DFT results

[r2SCAN + SOC] As2 Pt1 Rb2 [Cmcm, no. 63] (remark: The undoped crystal's own electrons and holes change the coefficient by 10 μV/K or more up to 10¹⁹ per cm³ at 600 K and up to 10²⁰ at 900 K, and the second set's often at heavier doping and lower temperature too. Those values, of which some even have their sign reversed, hang on the gap, and on giving electrons and holes the same relaxation time. r2SCAN usually makes a gap too narrow. HSE06 gives these bands a gap of 1.15 eV): intrinsic carrier concentration at 300 K = 1.9e+15 per cm³, intrinsic carrier concentration at 600 K = 1.4e+18 per cm³, intrinsic carrier concentration at 900 K = 1.5e+19 per cm³
[HSE06 + SOC] As1 Bi1 Se3 [P2_1/m, no. 11]: intrinsic carrier concentration at 300 K = 2.4e+16 per cm³, intrinsic carrier concentration at 600 K = 1.7e+18 per cm³, intrinsic carrier concentration at 900 K = 1.1e+19 per cm³
[HSE06 + SOC] InGaAlSb3 [Imm2]: intrinsic carrier concentration at 600 K = 5.4e+15 per cm³, intrinsic carrier concentration at 900 K = 1.7e+17 per cm³
[HSE06 + SOC] Ba3 Cu2 Mg2 P4 [P-3m1, no. 164]: intrinsic carrier concentration at 600 K = 8.3e+16 per cm³, intrinsic carrier concentration at 900 K = 1.5e+18 per cm³
[r2SCAN + SOC] Ag1 Ge1 Rh1 S4 [Imma, no. 74] (remark: The undoped crystal's own electrons and holes change the coefficient by 10 μV/K or more up to 10¹⁹ per cm³ at 900 K, and the second set's often at heavier doping and lower temperature too. Those values hang on the gap, and on giving electrons and holes the same relaxation time. r2SCAN usually makes a gap too narrow. HSE06 gives these bands a gap of 1.52 eV): intrinsic carrier concentration at 600 K = 7.8e+15 per cm³, intrinsic carrier concentration at 900 K = 5e+17 per cm³
[HSE06 + SOC] Ag1 Al1 Hg2 Te4 [I-42m, no. 121]: intrinsic carrier concentration at 600 K = 7.5e+15 per cm³, intrinsic carrier concentration at 900 K = 1.7e+17 per cm³
[HSE06 + SOC] Al3 Cu1 P2 Se2 [P-4m2, no. 115]: intrinsic carrier concentration at 900 K = 1.4e+15 per cm³
[r2SCAN + SOC] As1 Se2 [C2, no. 5]: intrinsic carrier concentration at 600 K = 6.7e+14 per cm³, intrinsic carrier concentration at 900 K = 8.3e+16 per cm³
[HSE06 + SOC] Be1 Hg4 Se5 [I-4, no. 82]: intrinsic carrier concentration at 300 K = 1.3e+14 per cm³, intrinsic carrier concentration at 600 K = 6.2e+16 per cm³, intrinsic carrier concentration at 900 K = 6.6e+17 per cm³
[r2SCAN + SOC] Ag2 Ba3 P4 Zn2 [P-3m1, no. 164] (remark: The undoped crystal's own electrons and holes change the coefficient by 10 μV/K or more up to 10²⁰ per cm³ at 300 K, up to 10²⁰ at 600 K and up to 10²⁰ at 900 K, and the second set's often at heavier doping and lower temperature too. Those values, of which some even have their sign reversed, hang on the overlap, and on giving electrons and holes the same relaxation time. r2SCAN can close a real gap): intrinsic carrier concentration at 300 K = 3.4e+19 per cm³, intrinsic carrier concentration at 600 K = 5.7e+19 per cm³, intrinsic carrier concentration at 900 K = 9e+19 per cm³
[HSE06 + SOC] As3 Sr2 Zn2 [C2/m, no. 12]: intrinsic carrier concentration at 600 K = 9.3e+16 per cm³, intrinsic carrier concentration at 900 K = 1.5e+18 per cm³
[r2SCAN + SOC] Pb1 Sn3 Te4 [Pm-3m, no. 221] (remark: The undoped crystal's own electrons and holes change the coefficient by 10 μV/K or more up to 10¹⁹ per cm³ at 300 K, up to 10¹⁹ at 600 K and up to 10²⁰ at 900 K, and the second set's often at heavier doping and lower temperature too. Those values hang on the overlap, and on giving electrons and holes the same relaxation time. r2SCAN can close a real gap. HSE06 gives these bands no gap): intrinsic carrier concentration at 300 K = 5.8e+18 per cm³, intrinsic carrier concentration at 600 K = 1.4e+19 per cm³, intrinsic carrier concentration at 900 K = 3.1e+19 per cm³
[HSE06 + SOC] arsenic trisulfide [C2/m, no. 12]: intrinsic carrier concentration at 900 K = 4.1e+16 per cm³
[r2SCAN + SOC] Ba1 O3 Sn2 [C2/c, no. 15]: intrinsic carrier concentration at 900 K = 4.6e+16 per cm³
[r2SCAN + SOC] La3 Mo1 N5 [I4/mcm, no. 140] (remark: The undoped crystal's own electrons and holes change the coefficient by 10 μV/K or more up to 10¹⁹ per cm³ at 900 K, and the second set's often at heavier doping and lower temperature too. Those values hang on the gap, and on giving electrons and holes the same relaxation time. r2SCAN usually makes a gap too narrow. HSE06 gives these bands a gap of 1.48 eV): intrinsic carrier concentration at 600 K = 2.7e+16 per cm³, intrinsic carrier concentration at 900 K = 1.2e+18 per cm³
[r2SCAN + SOC] Ga8SbAs7 [F-43m] (remark: The undoped crystal's own electrons and holes change the coefficient by 10 μV/K or more up to 10¹⁸ per cm³ at 600 K and up to 10¹⁹ at 900 K, and the second set's often at heavier doping and lower temperature too. Those values, of which some even have their sign reversed, hang on the gap, and on giving electrons and holes the same relaxation time. r2SCAN usually makes a gap too narrow. HSE06 gives these bands a gap of 0.83 eV): intrinsic carrier concentration at 300 K = 5e+14 per cm³, intrinsic carrier concentration at 600 K = 9.2e+16 per cm³, intrinsic carrier concentration at 900 K = 7.5e+17 per cm³
[r2SCAN + SOC] Dy1 Se2 Tl1 [R-3m, no. 166]: intrinsic carrier concentration at 900 K = 1.8e+16 per cm³
[r2SCAN + SOC] B2 Hf3 Ir5 [P4/mbm, no. 127] (remark: The undoped crystal's own electrons and holes change the coefficient by 10 μV/K or more up to 10²¹ per cm³ at 300 K, up to 10²¹ at 600 K and up to 10²¹ at 900 K, and the second set's often at heavier doping and lower temperature too. Those values, of which some even have their sign reversed, hang on the overlap, and on giving electrons and holes the same relaxation time. r2SCAN can close a real gap. HSE06 gives these bands no gap): intrinsic carrier concentration at 300 K = 1.1e+22 per cm³, intrinsic carrier concentration at 600 K = 1.1e+22 per cm³, intrinsic carrier concentration at 900 K = 1.1e+22 per cm³
[r2SCAN + SOC] Bi4Se5S [C2/m] (remark: The undoped crystal's own electrons and holes change the coefficient by 10 μV/K or more up to 10²⁰ per cm³ at 300 K, up to 10²¹ at 600 K and up to 10²¹ at 900 K, and the second set's often at heavier doping and lower temperature too. Those values, of which some even have their sign reversed, hang on the overlap, and on giving electrons and holes the same relaxation time. r2SCAN can close a real gap. HSE06 gives these bands a gap of 0.07 eV): intrinsic carrier concentration at 300 K = 2.9e+19 per cm³, intrinsic carrier concentration at 600 K = 7.8e+19 per cm³, intrinsic carrier concentration at 900 K = 1.5e+20 per cm³
[r2SCAN + SOC] In2 S1 Te2 [Imm2, no. 44]: intrinsic carrier concentration at 900 K = 1.1e+16 per cm³
[HSE06 + SOC] ScAsS3 [Pnma]: intrinsic carrier concentration at 900 K = 1.4e+16 per cm³
[HSE06 + SOC] Al2 Sb2 Sr1 [R-3m, no. 166]: intrinsic carrier concentration at 300 K = 3e+16 per cm³, intrinsic carrier concentration at 600 K = 1.4e+18 per cm³, intrinsic carrier concentration at 900 K = 6.6e+18 per cm³
[r2SCAN + SOC] Ca1 N2 Ti1 [Pmmn, no. 59] (remark: The undoped crystal's own electrons and holes change the coefficient by 10 μV/K or more up to 10¹⁸ per cm³ at 900 K, and the second set's often at heavier doping and lower temperature too. Those values hang on the gap, and on giving electrons and holes the same relaxation time. r2SCAN usually makes a gap too narrow. HSE06 gives these bands a gap of 1.84 eV): intrinsic carrier concentration at 600 K = 1.6e+15 per cm³, intrinsic carrier concentration at 900 K = 1e+17 per cm³
[r2SCAN + SOC] copper cadmium germanium selenide [Pc, no. 7] (remark: The undoped crystal's own electrons and holes change the coefficient by 10 μV/K or more up to 10¹⁸ per cm³ at 300 K, up to 10¹⁹ at 600 K and up to 10²⁰ at 900 K, and the second set's often at heavier doping and lower temperature too. Those values, of which some even have their sign reversed, hang on the gap, and on giving electrons and holes the same relaxation time. r2SCAN usually makes a gap too narrow. HSE06 gives these bands a gap of 0.85 eV): intrinsic carrier concentration at 300 K = 8.5e+16 per cm³, intrinsic carrier concentration at 600 K = 1.6e+18 per cm³, intrinsic carrier concentration at 900 K = 6.7e+18 per cm³
[r2SCAN + SOC] Mg1 Sb4 Te7 [P-3m1, no. 164] (remark: The undoped crystal's own electrons and holes change the coefficient by 10 μV/K or more up to 10¹⁸ per cm³ at 300 K, up to 10¹⁹ at 600 K and up to 10²⁰ at 900 K, and the second set's often at heavier doping and lower temperature too. Those values, of which some even have their sign reversed, hang on the gap, and on giving electrons and holes the same relaxation time. r2SCAN can close a real gap. HSE06 gives these bands a gap of 0.12 eV): intrinsic carrier concentration at 300 K = 6.1e+17 per cm³, intrinsic carrier concentration at 600 K = 4.3e+18 per cm³, intrinsic carrier concentration at 900 K = 1.4e+19 per cm³
[HSE06 + SOC] Ag3 Cs1 S2 [C2/m, no. 12]: intrinsic carrier concentration at 900 K = 2.3e+16 per cm³
[r2SCAN + SOC] antiperovskite Sc3TlC (remark: The undoped crystal's own electrons and holes change the coefficient by 10 μV/K or more up to 10²⁰ per cm³ at 300 K, up to 10²⁰ at 600 K and up to 10²¹ at 900 K, and the second set's often at heavier doping and lower temperature too. Those values, of which some even have their sign reversed, hang on the overlap, and on giving electrons and holes the same relaxation time. r2SCAN can close a real gap. HSE06 gives these bands no gap): intrinsic carrier concentration at 300 K = 5.3e+19 per cm³, intrinsic carrier concentration at 600 K = 1.4e+20 per cm³, intrinsic carrier concentration at 900 K = 2.8e+20 per cm³
[r2SCAN + SOC] NaBaBi [P-62m] (remark: The undoped crystal's own electrons and holes change the coefficient by 10 μV/K or more up to 10¹⁸ per cm³ at 600 K and up to 10¹⁹ at 900 K, and the second set's often at heavier doping and lower temperature too. Those values, of which some even have their sign reversed, hang on the gap, and on giving electrons and holes the same relaxation time. r2SCAN usually makes a gap too narrow. HSE06 gives these bands a gap of 0.47 eV): intrinsic carrier concentration at 300 K = 5.1e+13 per cm³, intrinsic carrier concentration at 600 K = 5.2e+16 per cm³, intrinsic carrier concentration at 900 K = 9.4e+17 per cm³
[HSE06 + SOC] MgGeSb2 [I-42d]: intrinsic carrier concentration at 600 K = 4.6e+15 per cm³, intrinsic carrier concentration at 900 K = 2.2e+17 per cm³
[r2SCAN + SOC] Al3 C3 Sc1 [P6_3/mmc, no. 194] (remark: The undoped crystal's own electrons and holes change the coefficient by 10 μV/K or more up to 10¹⁹ per cm³ at 600 K and up to 10²⁰ at 900 K, and the second set's often at heavier doping and lower temperature too. Those values, of which some even have their sign reversed, hang on the gap, and on giving electrons and holes the same relaxation time. r2SCAN usually makes a gap too narrow. HSE06 gives these bands a gap of 0.74 eV): intrinsic carrier concentration at 300 K = 6.5e+16 per cm³, intrinsic carrier concentration at 600 K = 3.1e+18 per cm³, intrinsic carrier concentration at 900 K = 1.5e+19 per cm³
[HSE06 + SOC] ordered Ba1.5Sr0.5Si [Pmc2_1, no. 26]: intrinsic carrier concentration at 300 K = 1.3e+14 per cm³, intrinsic carrier concentration at 600 K = 1.6e+17 per cm³, intrinsic carrier concentration at 900 K = 2.8e+18 per cm³
[HSE06 + SOC] NaSb [P21/c]: intrinsic carrier concentration at 600 K = 1.6e+16 per cm³, intrinsic carrier concentration at 900 K = 6.4e+17 per cm³